Calculated properties

compound	system	method	remark	isotropic HFCC (17O) of the atom with the largest spin population, charge state -1 [MHz]
interstitial O near the interface of amorphous Al2O3 on amorphous InGaZnO4	0.8 Å into the amorphous InGaZnO4 from interface 1, bonded to 1 O at charge +2, bonded to 1 Al + 1 Ga + 1 Zn at charge -2	HSE06	one site in one model; the defect moves or rebonds away from this site; this method missed its lab check	-37.3